Computed values

We ran LDA on rhombohedral Al3Ga2Sb3As2 [R3m, No. 160] and found that its volume is 25.8 Å³ per atom.
When orthorhombic ordered Mg0.5Zn0.5O [Pmn2_1, No. 31] (-3% strain applied along the [010] axis) is calculated with PBE, the strain energy is 4.337 meV atom⁻¹ and the uniaxial stress (tension positive) is -3.481 GPa.
When trigonal ZnGePAs [P3m1, No. 156] is calculated with PBEsol, the volume is 21.2 Å³ per atom.
We ran LDA on cubic RbPbBr3 [Pm-3m] and found that its volume is 38.0 Å³ per atom.